Crystal; Symmetry; Functional; Remark; Result; measured
ordered LiSr₀.₅Ca₀.₅F₃; Cm, no. 8; HSE06, on the structure from HSE06; -; HSE06 electronic dielectric constant 2.16; -
Al₂LiPt; Fm3̄m, no. 225; PBE; -; net magnetization 0.00 μB/atom; -
CrCsCuF₆; Imma, no. 74; r2SCAN+rVV10; -; "current spin polarization P (maximized over direction) 0.0 %; maximal altermagnetic spin-splitting energy 0.00 eV; avg. altermagnetic splitting ΔE_avg 0.000 eV"; -
CsNaMn2As2; P4/nmm; r2SCAN+rVV10; -; net magnetization 0.00 μB/atom; -
Rb3K2I5; C2/m; r2SCAN+rVV10; -; E_form -1.70 eV atom⁻¹; -
I₄Tl₂Zn; P2₁, no. 4; PBE; -; net magnetization 0.00 μB/atom; -
Br₆MgPbRb₂; C2/m, no. 12; HSE06; -; theoretical E_gap 4.17 eV; -
tetragonal beta-bismuth trioxide; -; r2SCAN; -; clamped-ion permittivity ε_∞ computed with the r2SCAN functional 5.72; -
Fe2AsS3; P21; r2SCAN; -; net magnetization 0.17 μB/atom; -
FeTiO3(OH); Pc; r2SCAN+U; -; cell volume per atom 9.2 Å3/atom; -
LiPO3; P-1; HSE06; -; "theoretical minimum direct energy gap 7.76 eV; density 2.52 g/cm^3; decomposition energy ΔE_d (compound minus competing phases) 17 meV atom⁻¹"; LiPO3 (phase not stated): density = 2.461 g/cm³
EuO₈P₂Si; C2/m, no. 12; r2SCAN; the magnetic order is undecided; net magnetization 0.58 μB/atom; -